When indium (No. 12) is calculated with revPBE, the DOS within ~0.4 eV of E$_F$ is 0.479 states/eV per atom.

When manganese diselenide (No. 205) is calculated with LDA (remark: doubtful: it includes the strain energy of another functional's geometry), the formation enthalpy is -0.35 eV/atom.